Calculated properties

* TaWC2 (C2/m): MACE-MPA-0 (machine-learned potential) mean atomic volume 10.9 Å^3/atom